DFT results

crystal	space group	system	method	result
Cs2LiGaH4F2	C2/m	+1% uniaxial strain along [001]	DFT-LDA	energy relative to the unstrained structure 0.324 meV atom⁻¹; σ (uniaxial, tension positive) 0.699 GPa
wurtzite InP	P63mc	+2% strain along [0001], no Poisson relaxation	GFN1-xTB (tight binding)	energy relative to the unstrained structure 3.964 meV atom⁻¹; σ (uniaxial, tension positive) 2.391 GPa
ordered Ga0.5Al0.5N	P3m1	(10-10)-plane biaxial strain: +1.5%	RPBE	energy relative to the unstrained structure 5.594 meV atom⁻¹; average in-plane normal stress (+ tensile, − compressive) 5.282 GPa
InGaAlN3	P3m1	+1.2% axial strain in the [0001] direction	DFT (PBEsol)	energy relative to the unstrained structure 1.545 meV atom⁻¹; σ (uniaxial, tension positive) 3.468 GPa
ordered PbS0.875Se0.125	P2/m	(001)-plane biaxial strain: +1.5%	r2SCAN meta-GGA	energy relative to the unstrained structure 3.003 meV atom⁻¹; average in-plane normal stress (+ tensile, − compressive) 1.200 GPa
ordered Cd0.5Zn0.5O	P3m1	(0001)-plane biaxial strain: -1.5%	DFT-LDA	energy relative to the unstrained structure 2.739 meV atom⁻¹; average in-plane normal stress (+ tensile, − compressive) -2.187 GPa
NaLiTa2O6	R3	-2% biaxial strain in the (10-10) plane	SevenNet-l3i5 (machine-learned potential)	energy relative to the unstrained structure 7.008 meV atom⁻¹; average in-plane normal stress (+ tensile, − compressive) -4.908 GPa
NbCrGe	P-62m	+1.5% uniaxial strain along [0001]	PET-MAD-S 1.6 (machine-learned potential)	energy relative to the unstrained structure 2.157 meV atom⁻¹; σ (uniaxial, tension positive) 3.145 GPa
IrAl3	R-3m	-1.6% axial strain in the [1-100] direction	PET-OMAD-S (machine-learned potential)	energy relative to the unstrained structure 1.982 meV atom⁻¹; σ (uniaxial, tension positive) -2.531 GPa
CrMnO4	Cmmm	+2.4% axial strain in the [001] direction	MACE-MPA-0 (machine-learned potential)	energy relative to the unstrained structure 6.033 meV atom⁻¹; σ (uniaxial, tension positive) 8.118 GPa
LuInGa2O6	R3	+1.6% (0001) biaxial strain, out-of-plane dimension fixed	PET-MAD-S 1.6 (machine-learned potential)	energy relative to the unstrained structure 8.427 meV atom⁻¹; average in-plane normal stress (+ tensile, − compressive) 7.198 GPa
Cd5S3Se2	Cm	-3% biaxial strain in the (001) plane	Stillinger-Weber (force field)	energy relative to the unstrained structure 18.19 meV atom⁻¹; average in-plane normal stress (+ tensile, − compressive) -3.820 GPa
PtNiSi2	P21	+3% biaxial strain in the (001) plane	CHGNet 0.3.0 (machine-learned potential)	energy relative to the unstrained structure 5.037 meV atom⁻¹; average in-plane normal stress (+ tensile, − compressive) 1.859 GPa
Ba2ZrSnO6	P4/mmm	-1% axial strain in the [001] direction	PET-OMat-S (machine-learned potential)	energy relative to the unstrained structure 1.143 meV atom⁻¹; σ (uniaxial, tension positive) -2.459 GPa
ordered Sc0.4In0.4Al0.2N	C2/m	+1.5% strain along [010], no Poisson relaxation	DFT (PBEsol)	energy relative to the unstrained structure 2.813 meV atom⁻¹; σ (uniaxial, tension positive) 5.566 GPa
La3Al3N2O6	Cm	-1.5% axial strain in the [010] direction	MACE-MPA-0 (machine-learned potential)	energy relative to the unstrained structure 1.680 meV atom⁻¹; σ (uniaxial, tension positive) -2.342 GPa
Bi2RuFeO6	R3	+1.6% axial strain in the [0001] direction	MACE-MPA-0 (machine-learned potential)	energy relative to the unstrained structure 0.907 meV atom⁻¹; σ (uniaxial, tension positive) 1.381 GPa
rutile TiO2	P42/mnm	-0.5% biaxial strain in the (001) plane	r2SCAN meta-GGA	energy relative to the unstrained structure 0.626 meV atom⁻¹; average in-plane normal stress (+ tensile, − compressive) -1.956 GPa
LiRh	P-6m2	(0001)-plane biaxial strain: -2%	SevenNet-l3i5 (machine-learned potential)	energy relative to the unstrained structure 14.23 meV atom⁻¹; average in-plane normal stress (+ tensile, − compressive) -9.005 GPa
Ba2AlTaO6	P4/mmm	under +5.4% shear between [100] and [001]	r2SCAN meta-GGA	energy relative to the unstrained structure 15.65 meV atom⁻¹; shearing stress 7.221 GPa
Hf4N3	I4/mmm	+0.75% axial strain in the [001] direction	PET-OMat-S (machine-learned potential)	energy relative to the unstrained structure 0.734 meV atom⁻¹; σ (uniaxial, tension positive) 2.420 GPa
B20 CoSi	-	-2% axial strain in the [001] direction	DFT (PBEsol)	energy relative to the unstrained structure 4.600 meV atom⁻¹; σ (uniaxial, tension positive) -6.888 GPa
Ga2NAs	P3m1	+2% strain along [11-20], no Poisson relaxation	MACE-MPA-0 (machine-learned potential)	energy relative to the unstrained structure 2.056 meV atom⁻¹; σ (uniaxial, tension positive) 1.921 GPa
In3GaTe4	I422	+3% biaxial strain in the (001) plane, other dimensions held	MACE-MPA-0 (machine-learned potential)	energy relative to the unstrained structure 8.648 meV atom⁻¹; average in-plane normal stress (+ tensile, − compressive) 1.325 GPa